First-principles data

HSE06-D3(BJ)//r²SCAN+rVV10 predicts that (cyclopentadienyl)trimethoxohafnium adsorbed on a full inhibitor layer of aniline (bound by aniline + OH* → C6H6N* + H2O; 4.2 per nm²) on amorphous HfO2 with 6.7 OH per nm² (1.19 nm² cell) (remark: not checked against measurements; one patch of a glass that a learned potential made) has a molecular E_ads, negative for exothermic adsorption of -0.74 eV.